Calculated properties

Within r2SCAN+DMFT at 600 K with a fixed double counting, YFe5B2 (No. 123) (double counting: fixed, bands: r2scan, kelvin: 600) is found to have a change in resistivity ρ on lowering the assumed scattering rate from Γ to Γ/10 of 10 %, a DMFT power factor in the paramagnetic state at 600 K of 0.1 μW/(cm K²) and a paramagnetic-state electron thermal conductivity at 600 K from dynamical mean-field theory of 14.2 W/m·K.

Within r2SCAN+DMFT at 600 K with a fixed double counting, Pr2Co15Al2 (No. 166) is found to have a change in resistivity ρ on lowering the assumed scattering rate from Γ to Γ/10 of 24 % and a paramagnetic-state electron thermal conductivity at 600 K from dynamical mean-field theory of 16.0 W/m·K.

Fe8Al2Si (No. 12) (j: 0.95, double counting: fixed, bands: r2scan, kelvin: 600) was studied in r2SCAN+DMFT at 600 K with J = 0.95 eV and a fixed double counting, where its change in resistivity ρ on lowering the assumed scattering rate from Γ to Γ/10 equals 2 %, its DMFT power factor in the paramagnetic state at 600 K equals 0.3 μW/(cm K²) and its paramagnetic-state electron thermal conductivity at 600 K from dynamical mean-field theory equals 9.0 W/m·K.

CrCoSi (No. 62) was studied in r2SCAN+DMFT at 600 K with a fixed double counting, where its change in resistivity ρ on lowering the assumed scattering rate from Γ to Γ/10 equals 2 %, its DMFT power factor in the paramagnetic state at 600 K equals 1.0 μW/(cm K²) and its paramagnetic-state electron thermal conductivity at 600 K from dynamical mean-field theory equals 5.9 W/m·K.